{"compound": "a-Sc2O3", "system": "reaction Sc-O + H2O → Sc-OH + H-O of one molecule with one Sc-O bond, at one 2.14 Å bond picked as typical, with the attacked Sc bonded to 6 O, and the leaving O to 4 Sc at angles of 97°, 98° and 118° to the bond", "method": "r2SCAN+rVV10", "remark": "a learned potential made the glass; other bonds change too; rough, as the saddle's unstable mode wasn't resolved; the attacked bond doesn't fully break", "ZPE correction to the barrier measured from the separated reactants (free gas and empty glass) [eV]": 0.05}
{"compound": "amorphous Zn2SiO4", "system": "reaction Zn-O + H2O → Zn-OH + H-O of one molecule with one Zn-O bond, at one 2.07 Å bond picked as typical, with the attacked Zn bonded to 5 O, and the leaving O to 1 Si and 3 Zn at angles of 96°, 117° and 121° to the bond", "method": "r2SCAN+rVV10", "remark": "a learned potential made the glass; other bonds change too; rough, as the saddle's unstable mode wasn't resolved; a higher saddle may lie on the way", "ZPE correction to the barrier measured from the separated reactants (free gas and empty glass) [eV]": 0.05}
{"compound": "porous organosilicate glass (SiCOH) with a CH3:Si ratio of 2:3 (Si27C18O45H54 model)", "system": "reaction Si-O + HBr → Si-Br + H-O of one molecule with one Si-O bond, at one 1.63 Å bond picked for a low product, with the attacked Si bonded to 3 O and 1 C, and the leaving O to 2 Si at an angle of 151° to the bond", "method": "r2SCAN+rVV10", "remark": "the glass is a bond-switching model; rough, as the saddle's unstable mode wasn't resolved", "ZPE correction to the barrier measured from the separated reactants (free gas and empty glass) [eV]": 0.12}
{"compound": "sp²-bonded amorphous BN", "system": "reaction B-N + NH3 → B-NH2 + H-N of one molecule with one B-N bond, at one 1.46 Å bond picked as typical, with the attacked B bonded to 3 N, and the leaving N to 3 B at angles of 106° and 128° to the bond", "method": "r2SCAN+rVV10", "remark": "the glass is a bond-switching model; other bonds change too; the highest of 2 saddles", "ZPE correction to the barrier measured from the separated reactants (free gas and empty glass) [eV]": 0.06}
{"compound": "amorphous SiO2", "system": "reaction Si-O + HBr → Si-Br + H-O of one molecule with one Si-O bond, at one 1.63 Å bond picked for a low transition state, with the attacked Si bonded to 4 O, and the leaving O to 2 Si at an angle of 122° to the bond", "method": "r2SCAN+rVV10", "remark": "a learned potential made the glass; rough, as the saddle's unstable mode wasn't resolved", "ZPE correction to the barrier measured from the separated reactants (free gas and empty glass) [eV]": 0.12}
{"compound": "a-Zr2Al2O7", "system": "reaction Zr-O + H2O → Zr-OH + H-O of one molecule with one Zr-O bond, at one 2.18 Å bond picked for a low transition state, with the attacked Zr bonded to 6 O, and the leaving O to 3 Zr at angles of 104° and 133° to the bond", "method": "r2SCAN+rVV10", "remark": "a learned potential made the glass; other bonds change too; rough, as the saddle's unstable mode wasn't resolved; the attacked bond doesn't fully break; a higher saddle may lie on the way", "ZPE correction to the barrier measured from the separated reactants (free gas and empty glass) [eV]": 0.05}
{"compound": "amorphous SiCN:H with a hydrogen content of 39 at.% (simulation cell Si36N22C28H54)", "system": "reaction Si-N + HF → Si-F + H-N of one molecule with one Si-N bond, at one 1.77 Å bond picked for a low transition state, with the attacked Si bonded to 1 H and 3 N, and the leaving N to 1 H and 2 Si at angles of 114° and 126° to the bond", "method": "r2SCAN+rVV10", "remark": "the glass is a bond-switching model; the highest of 2 saddles", "ZPE correction to the barrier measured from the separated reactants (free gas and empty glass) [eV]": 0.11}
{"compound": "a-Ta3N5", "system": "reaction Ta-N + H2O → Ta-OH + H-N of one molecule with one Ta-N bond, at one 1.93 Å bond picked for a low transition state and for a low product, with the attacked Ta bonded to 6 N, and the leaving N to 2 Ta at an angle of 145° to the bond", "method": "r2SCAN+rVV10", "remark": "a learned potential made the glass; other bonds change too; the attacked bond doesn't fully break", "ZPE correction to the barrier measured from the separated reactants (free gas and empty glass) [eV]": -0.01, "zero-point energy correction to the reaction energy (relative to the free gas and the empty glass) [eV]": 0.11}
{"compound": "amorphous SiO2 with one OH group per six Si atoms (Si36O75H6 model)", "system": "reaction Si-OH + HCl → Si-Cl + H2O of one molecule with one Si-OH bond, at one 1.62 Å bond picked as typical, with the attacked Si bonded to 4 O, and the leaving O to 1 H and 1 Si at an angle of 122° to the bond", "method": "r2SCAN+rVV10", "remark": "the glass is a bond-switching model; leaves out any barrier to the bond's final parting", "ZPE correction to the barrier measured from the separated reactants (free gas and empty glass) [eV]": 0.14}
{"compound": "a-Ta2O5", "system": "reaction Ta-O + H2O → Ta-OH + H-O of one molecule with one Ta-O bond, at one 1.92 Å bond picked for a low product, with the attacked Ta bonded to 6 O, and the leaving O to 2 Ta at an angle of 143° to the bond", "method": "r2SCAN+rVV10", "remark": "a learned potential made the glass; the attacked bond doesn't fully break", "ZPE correction to the barrier measured from the separated reactants (free gas and empty glass) [eV]": 0.02}
{"compound": "non-crystalline SiOₓ of composition x = 1.75 (Si40O70 cell)", "system": "reaction Si-O + HF → Si-F + H-O of one molecule with one Si-O bond, at one 1.63 Å bond picked for a low transition state, with the attacked Si bonded to 4 O, and the leaving O to 2 Si at an angle of 119° to the bond", "method": "r2SCAN+rVV10", "remark": "the glass is a bond-switching model; the attacked bond doesn't fully break", "ZPE correction to the barrier measured from the separated reactants (free gas and empty glass) [eV]": -0.01, "zero-point energy correction to the reaction energy (relative to the free gas and the empty glass) [eV]": 0.10}
{"compound": "a-SiN:H with 20 at.% H (Si44N62H26 model)", "system": "reaction Si-N + CH3OH → Si-OCH3 + H-N of one molecule with one Si-N bond, at one 1.74 Å bond picked as typical, with the attacked Si bonded to 1 H and 3 N, and the leaving N to 3 Si at angles of 111° and 126° to the bond", "method": "r2SCAN+rVV10", "remark": "the glass is a bond-switching model; the attacked bond doesn't fully break", "ZPE correction to the barrier measured from the separated reactants (free gas and empty glass) [eV]": 0.03, "zero-point energy correction to the reaction energy (relative to the free gas and the empty glass) [eV]": 0.16}